r²SCAN gives the (112) surface of Fe3Al2Si4 in Cmcm (no spin) a surface formation energy of 2.02 J/m2.
r²SCAN predicts that the (101) surface of PdPt3 in I4/mmm has a surface formation energy of 1.96 J/m2.